1L-AlOCl/1L-SbI3 / r2SCAN+rVV10 / interlayer binding energy per unit area: 9.14 meV/Å² / d_int: 3.58 Å / interface dipole: -0.0579 eV
Pnma Sb2Se3(100) on P4/nmm BiOCl(001) / r2SCAN+rVV10 / W_sep: 0.234 J/m^2 / shortest film–substrate distance: 3.36 Å / interface dipole: -0.102 eV